Simulation summary

InAl4N2P3 (I-4m2) / GGA-PBEsol / E_f -0.57 eV atom⁻¹
AgYIn2I6 (R3) / GGA-PBEsol / E_f -0.93 eV atom⁻¹
Hf4CrN5 (R-3m) / r²SCAN / E_f -1.74 eV atom⁻¹
Hg2CdSTe2 (I-4m2) / DFT-LDA / E_f -0.24 eV atom⁻¹
AlGaIn6N6P2 (Cm) / GGA-PBEsol / E_f -0.13 eV atom⁻¹
Ti3Cu4SiGe (P-6) / GGA-PBEsol / E_f -0.43 eV atom⁻¹
TaCu (R-3m) / RPA@r2SCAN (remark: doubtful: it includes the strain energy of another functional's geometry) / E_f 0.30 eV atom⁻¹
KHSeO3 (P-1) / DFT-LDA / E_f -1.38 eV atom⁻¹; vs observed: KHSeO3 (phase not stated): formation enthalpy -773.49 kJ/mol (polycrystal, 298.15 K, solution calorimetry)